{"formula": "substrate-free ZrO2 film 5 cation layers thick, cut parallel to the (101) plane of the non-polar Pbcn crystal", "case": "5.0 x 5.6 x 5.2 Å reference cell for hkl, uncovered surfaces", "xc": "r²SCAN+rVV10", "remark": "not checked against measurements; the Pbcn crystal isn't quite a minimum; the film left that phase as it relaxed, and what it became depends on the search", "excess normal force per unit width per face along the 5.62 Å cell edge (positive in tension) [N/m]": 3.32, "half the slab's total excess 2D stress perpendicular to the 5.62 Å lattice vector (tensile positive) [N/m]": 5.07, "unsigned excess shear stress τ per film face along the cell's 5.62 Å side [N/m]": 0.09}